DFT results

- amorphous In-Ga-Zn-O (In:Ga:Zn = 3:1:1), O atom (bonded to 3 In and 1 Zn; to 3 In without the defect; 3.66 Å from the defect) at interstitial H (charge -1; as H on metal; nearest metals In at 1.9 Å, In at 2.0 Å, Zn at 2.7 Å, Ga at 2.9 Å and In at 3.4 Å): LAK on r²SCAN geometries (remark: such values missed their lab check; a learned potential made the glass; usually not the lowest form at this charge; the sign means little, as η is near 1) quadrupole coupling C_Q of ¹⁷O 3.81 MHz
- Ho:HfO2 in the antipolar Pbca phase, 12.5 cation% Ho, with compensating V_O on 3.12% of O sites, no applied stress, one SQS realization with cell contents Hf28Ho4O62: r²SCAN+rVV10 volume per cation site 33.75 Å³
- α-In2Se3-structured bilayer Ga2Te3 with cation coordination 4-6-6-4 and site sequence AbBcA BaCcB from bottom to top, sites labeled bottom to top, uppercase for anions and lowercase for cations: rev-vdW-DF2 with spin-orbit coupling (remark: not checked against measurements; rough, as the gap is nearly or fully closed; a layer's own planes slip at some shifts, so it may keep its form only by symmetry) valence band maximum relative to the vacuum above (at Γ) -4.434 eV, share of the valence band maximum on layer 1 from the bottom 71 %, share of the valence band maximum on layer 2 from the bottom 29 %, conduction band minimum relative to the vacuum above (at 0.87 of the way from Γ to M) -4.500 eV, share of the conduction band minimum on layer 1 from the bottom 30 %, share of the conduction band minimum on layer 2 from the bottom 70 %
- acidic Sn–O hydrolysis (cluster: Sn(OH)3-OSn(OH)3, model for: SnO2, etchant: aq. H3O⁺), 3 extra explicit H2O, [etchant] = 1 M, hydrolysis pathway: ωB97M-V/C-PCM//B3LYP-D4 (remark: this method missed its lab check; includes the metal's uptake of water; the metal may hold too few waters; forms with a further bridge, which can be much lower, were left out) Gibbs energy of the reactant complex relative to the separated reactants (25 °C) -99.4 kJ/mol, Gibbs energy of the transition state relative to the separated reactants (Sn-O breaks, 25 °C) -44.7 kJ/mol
- monoclinic hafnium(IV) oxide, tantalum-lanthanum pair (TaHf–LaHf), charge -1, spin 1/2, about C1 symmetry, nucleus: Hf with 7 O at 2.06 to 2.26 Å, 3.41 Å from the atom with the most spin: r²SCAN on HSE06 geometries net spin on the atom (in its Voronoi cell) 0.013 electrons
- Si self-diffusion along the Σ5 (001) twist grain boundary in diamond-cubic Si, charge 0: DD-PBE0 (remark: not checked against measurements) formation energy of the Si vacancy 1.52 eV, formation energy of the Si self-interstitial 2.28 eV
- α-aluminum(III) oxide, vacancy-gallium pair (VAl–GaAl), charge -2, spin 1/2, about C1 symmetry, nucleus: Al with 6 O at 1.83 to 1.96 Å, 1.86 Å from the atom with the most spin: DD-PBE0 on HSE06 geometries (remark: the isotropic part lacks core polarization) isotropic ²⁷Al hyperfine coupling a -25.6 MHz, axial ²⁷Al hyperfine coupling b (A∥ = a + 2b) 1.35 MHz
- AlN (P63mc), recoiling Al atom, wurtzite structure, bonded to 4 N, 192-atom cell at 0 K, kicked along [-0.73 1 -0.27 -0.28], 43° from pointing at a bonded neighbour, on a line that passes 1.0 Å from the N atom 3.5 Å ahead, one trajectory after a recoil of 88.7 eV: PBEsol on r²SCAN geometries (remark: not checked against measurements) energy stored in the relaxed damage 7.21 eV
- Ru (P63/mmc), F-S pair (F off-centre on a vacant Ru site and S on Ru's site), 96-site supercell, 2.59 Å apart, on lattice sites 2.71 Å apart, sharing no host neighbours, F beside 3 Ru: r2SCAN meta-GGA change in the relaxation volume on pairing -0.4 Å³, largest displacement of a host atom 0.10 Å, Bader charge of F -0.70 e, shortest F-Ru distance 2.19 Å, displacement of F off the lattice site 0.79 Å, Bader charge of S -0.52 e
- zircon-type hafnium(IV) silicate, vacancy-phosphorus pair (VO–PSi), charge state -1: r2SCAN meta-GGA (remark: such values missed their lab check) initial-state O 1s binding-energy shift from the perfect crystal (one atom 3.3 Å from the defect's centre, the higher in value of 2 sorts there) -0.13 eV, initial-state O 1s binding-energy shift from the perfect crystal (mean over 2 atoms 3.7 Å from the defect's centre) -0.19 eV, initial-state O 1s binding-energy shift from the perfect crystal (one atom 4.6 Å from the defect's centre) -0.83 eV, initial-state O 1s binding-energy shift from the perfect crystal (one atom 6.2 Å from the defect's centre) -0.54 eV
- C migration toward the Al-terminated (110) face of Al3Ti from below, 1.4 C nm⁻², initial state: lowest-energy site 2.15–5 Å deep, final state: lowest-energy site ≤ 2.15 Å deep: RPBE on rescaled rev-vdW-DF2 geometries (remark: not checked against measurements; a whole plane shifted sideways, so it may depend on the slab's size) overall barrier (without zero-point energy) 1.80 eV
- amorphous Ga-Zn oxide (Ga:Zn = 2:1), O atom (neighbours Ga at 1.81 Å (which has 4 O), Zn at 1.90 Å (4 O), Zn at 1.90 Å (4 O); 3.13 Å from the defect) at an O vacancy (charge +2; the missing O was bonded to 2 Ga and 2 Zn; nearest metals Ga at 2.1 Å, Zn at 2.2 Å, Ga at 2.4 Å, Ga at 3.5 Å and Zn at 3.5 Å): LAK ΔSCF on r²SCAN geometries (remark: not checked against measurements; a learned potential made the glass; includes a lasting rearrangement of the glass; without the cell's charged background, about 0.2 eV higher per unit of positive charge) core-level O 1s binding-energy shift (relative to its element's mean in the defect-free film) -0.53 eV